Crystal	Case	Theory	Remark	¹⁷O NMR quadrupolar coupling parameter C_Q [MHz]
InGaZnO4 (amorphous)	O atom (bonded to 2 In and 1 Zn; 2.88 Å from the defect) at an O vacancy holding one H (charge +1; as H on metal; the missing O was bonded to 2 In and 2 Zn; nearest metals Zn at 1.9 Å, In at 2.0 Å, In at 2.4 Å, Zn at 2.5 Å and Zn at 3.8 Å)	HSE06 on r²SCAN geometries	such values missed their lab check; a learned potential made the glass	3.93